Simulation summary

We ran DFT (PBE) on orthorhombic InO₄Ta (Cmc2₁) (remark: doubtful: it includes the strain energy of another functional's geometry) and found that its formation energy is -2.24 eV/atom.
When monoclinic Mg₂S₃Te₃Zn₄ (Cm) is calculated with r2SCAN meta-GGA, the formation energy is -0.89 eV/atom.
When cristobalite-type AlO₄P (I-4) is calculated with DFT (PBE), the formation energy is -2.63 eV/atom. Measurements on AlO4P (phase not stated) find a formation enthalpy of -1733.8 kJ/mol (single crystal, 298 K).
We ran DFT-LDA on a freestanding sheet of rhombohedral SSeW (R3m) (layer count 1) and found that its formation energy is -0.76 eV/atom.
When tetragonal ordered Na₀.₅Li₀.₅ScTe₂ (P4/mmm) is calculated with DFT (PBE), the formation energy is -1.03 eV/atom.
We ran DFT (PBE) on α-cristobalite-like CO2 (P41212) (remark: doubtful: it includes the strain energy of another functional's geometry) and found that its formation energy is -0.79 eV/atom.
We ran DFT (PBE) on NiAs-type IrSn and found that its formation energy is -0.21 eV/atom.
We ran DFT (PBEsol) on monoclinic CdMg₃MnO₆Zn (Cm) and found that its formation energy is -1.97 eV/atom.
We ran PET-OMat-S (machine-learned potential) on orthorhombic AuIrNi₂ (Pmmm) and found that its formation energy is 0.10 eV/atom.
We ran PBE+D3(BJ) on Ga2AlAs3 (P3m1) (remark: doubtful: it includes the strain energy of another functional's geometry) and found that its formation energy is -0.33 eV/atom.
When trigonal GeSSe (P3m1) is calculated with PET-OMat-S+D3(BJ) (machine-learned potential), the formation energy is -0.24 eV/atom.
We ran MACE-MPA-0 (machine-learned potential) on monoclinic ordered MgS₀.₇₅Te₀.₂₅ (Pm) and found that its formation energy is -1.27 eV/atom.